the SrCl2(111) (Fm-3m)/Si2N2O(010) (Cmc21) interface was studied in r2SCAN+rVV10, where its ideal work of separation equals 0.896 J/m^2, its shortest interatomic distance across the interface equals 2.15 Å and its interface dipole potential equals -0.0271 eV.

Within r2SCAN+rVV10, P6/mmm LaGa2(0001) on R-3m SrSn2As2(0001) is found to have an ideal work of separation of 1.63 J/m^2, a shortest interatomic distance across the interface of 3.34 Å and a contact potential difference Φ(film) − Φ(substrate) of -0.384 eV.